First-principles data

According to DFT-r2SCAN, a nitrogen dangling bond with three Ga neighbours plus an added F atom, near the interface of SiO₂ grown on the polar faces of GaN (SiO₂/GaN interface 2, nitrogen-polar (0001̄) orientation of the GaN, 1.1 Å into the GaN) (remark: one site in one model; a lower structure may be missing; the passivant doesn't stay bonded at the defect; the defect moves or rebonds away from this site; the same calculation in HSE06 missed its lab check) has an E(0/-1) − EV, with EV of GaN of 1.29 eV and an E(-1/-2) − EV, with EV of GaN of 1.73 eV. At the DFT-HSE06 level, a missing nitrogen atom with 2 added hydrogen atoms near the GaN(0001)/Al₂O₃ interface (Al₂O₃/GaN interface 1, gallium-polar (0001) orientation of the GaN, 4.1 Å into the GaN) (remark: one site in one model; this method missed its lab check) shows an E(+3/+1) − EV, with EV of GaN of 0.91 eV and an E(+1/-1) − EV, with EV of GaN of 3.16 eV. At the HISS level, a complex of one nitrogen vacancy and 2 hydrogen atoms near the interface of Si₃N₄ on the polar surfaces of GaN (Si₃N₄/GaN interface 1, gallium-polar (0001) orientation of the GaN, 1.4 Å into the GaN) (remark: one site in one model; a metastable level in HSE06; the passivant doesn't stay bonded at the defect; its depth differs with its charge; the same calculation in HSE06 missed its lab check) shows an E(+3/+2) − EV, with EV of GaN of 2.62 eV and an E(+2/+1) − EV, with EV of GaN of 2.07 eV. According to DFT-HSE06, a near-interface H interstitial at Al₂SiO₅ on GaN(0001) (N-face (0001̄) GaN/Al₂SiO₅ interface 2, 5.1 Å on the GaN side, bonded to 1 N in charge state +1, to 3 Ga in charge state -1) (remark: one site in one model; one charge is only metastable; this method missed its lab check) has an E(+1/0) − EV, with EV of GaN of 4.42 eV, an E_CBM(GaN) − ε(+1/0) of -1.21 eV, a trap energy ET − EV for the +1/0 transition, with respect to the a-Al₂SiO₅ valence band of 5.37 eV and an E_CBM(a-Al₂SiO₅) − ε(+1/0) of 0.35 eV. According to DFT-HSE06, an Al vacancy near the interface of pseudomorphic Al0.25Ga0.75N on GaN(0001) (6.1 Å into the Al0.25Ga0.75N from interface 2, the N face, (000-1), of GaN against Al0.25Ga0.75N, at a site bonded to 4 N) (remark: one site in one model; a metastable level; the defect moves or rebonds away from this site; this method missed its lab check) has an E(+3/+2) − EV, with EV of GaN of 0.86 eV, an E_CBM(GaN) − ε(+3/+2) of 2.35 eV, an E(+3/+2) − EV, with EV of Al₀.₂₅Ga₀.₇₅N of 1.13 eV and an E_CBM(Al₀.₂₅Ga₀.₇₅N) − ε(+3/+2) of 2.58 eV.